Within DFT (r2SCAN), a Mn dopant on an Al site (MnAl) in ordered Ga₀.₁₂₅Al₀.₈₇₅N (Cm) (atomically ordered alloy, substitution at the 4b Wyckoff site, 4 neighbouring N atoms, average site–N distance 1.89 Å) is found to have a distance from the Mn atom to its nearest neighbour, N (charge -1) of 2.06 Å and a displacement of the Mn atom from the lattice site (charge -1) of 0.02 Å.